Simulation summary

| compound | functional | remark | result |
|---|---|---|---|
| cyclo[C(CHCH₂)CHCHCHCH] surface species on molybdenum (110) | rev-vdW-DF2 | - | shortest adsorbate-to-substrate C–Mo bond distance 2.20 Å; longest carbon-carbon bond length in the adsorbate 1.48 Å |
| CH2CHCC adsorbed on Mo/N-terminated β-Mo2N(001) | rev-vdW-DF2 | the program warned about an electronic state | shortest adsorbate-to-substrate C–Mo bond distance 2.17 Å; longest carbon-carbon bond length in the adsorbate 1.50 Å; maximum C-H bond length within the adsorbate 1.11 Å |
| CH₂CH surface species on a Mo₅Si₃(110) slab with silicon termination | rev-vdW-DF2 | - | shortest adsorbate-to-substrate C–Mo bond distance 2.11 Å; maximum C-H bond length within the adsorbate 1.10 Å; r(C–C) within the adsorbate 1.40 Å |
| CH3CCH adsorbed on Si-terminated Mo3Si(110) | rev-vdW-DF2 | - | shortest adsorbate-to-substrate C–Mo bond distance 2.15 Å; shortest adsorbate-to-substrate C–Si bond distance 1.88 Å; maximum C-H bond length within the adsorbate 1.11 Å; longest carbon-carbon bond length in the adsorbate 1.51 Å |